Simulation summary

r²SCAN predicts that an O atom (bonded to 1 In and 3 Ga; to 1 In and 2 Ga without the defect; 3.43 Å from the defect) at an O vacancy holding one H (charge -1; as H on metal; the missing O was bonded to 1 In, 1 Ga and 1 Zn; nearest metals Ga at 1.7 Å, Zn at 1.7 Å, In at 2.4 Å, Ga at 2.6 Å and In at 2.9 Å) in amorphous InGaZnO4 (remark: such values missed their lab check; a learned potential made the glass; it may ionize in a larger cell; metals trap two of the electrons, and in HSE06 such forms are almost never as stable as charge +1; the sign means little, as η is near 1) has a quadrupole coupling C_Q of ¹⁷O of 2.81 MHz and a field-gradient asymmetry η of 0.96. DD-PBE0 on HSE06 geometries predicts that Mn on Zr's site in monoclinic ZrO2 (P21/c) (charge -1, spin 2, about C1 symmetry, nucleus: O with 1 Mn at 1.89 Å and 2 Zr at 2.06 to 2.15 Å, 1.89 Å from the atom with the most spin) has an isotropic ¹⁷O hyperfine coupling a of 1.07 MHz, an axial ¹⁷O hyperfine coupling b (A∥ = a + 2b) of 2.15 MHz, a quadrupole coupling eQVzz/h of ¹⁷O of -3.21 MHz and a net spin on the atom (in its Voronoi cell) of 0.013 electrons. rev-vdW-DF2 gives ScBr3* on Al/Sc-terminated Al3Sc(111) precovered with 10.3 H*/nm² (cell cross-section 1.16 nm^2) (remark: this method missed its lab check on clean surfaces) an adsorption energy (negative if bound) of -2.58 eV and a change in adsorption energy from the clean surface (positive if weaker) of 0.63 eV. rev-vdW-DF2 predicts that an ordered monolayer of the carboxylic acid C13H23F3O2 (R-COOH → RCOO* + H*, R = 12,12,12-trifluorododecyl, H* on a surface anion) on clean rutile SnO2(110) (remark: not checked against measurements; sensitive to the slab's thickness; a small difference, which magnifies errors) has a reaction energy per added molecule (on going from 2.33 to 3.11 per nm², negative if favourable) of -2.7 eV. rev-vdW-DF2 predicts that CH3C(CH2)CH3 adspecies on the Al termination of NiAl(100) (remark: this method missed its lab check) has an adsorption energy (negative if bound) of -1.60 eV and a formation energy (against CH4(g) and H2(g)) of 1.70 eV. r2SCAN+rVV10 predicts that initially bare Mo(211), after adsorbing 16.5 N per nm² (0.97 nm² cell) (remark: a rebuilt layer, which a real surface needn't reach; its electronic state is in doubt; r2SCAN+rVV10's magnetism here may be an artefact) has a number of broken back bonds in the cell of 9. r²SCAN gives diffusion of the Ni vacancy along the coincidence interface of Si-terminated NiSi2(111) with N-terminated TiN(111) (commensurate 7:12 interface supercell, rotated 10.9°, TiN strained -2.8%/-2.8%) (remark: this method missed its lab check; an idealized interface) a segregation energy from the same defect in bulk NiSi2 (negative if bound) of -1.88 eV. LAK on r2SCAN geometries gives a Zn atom (bonded to 4 O; 2.34 Å from the defect) at two interstitial H from a split H2 (charge 0; as one H on metal and a hydroxyl; the metals nearest to either H are In at 1.8 Å, Zn at 2.3 Å, In at 2.6 Å, In at 2.8 Å and In at 3.2 Å) in a-In-Zn-O (cation ratio In:Zn = 5:1) (remark: such values missed their lab check; a learned potential made the glass) a quadrupole coupling C_Q of ⁶⁷Zn of 19.7 MHz.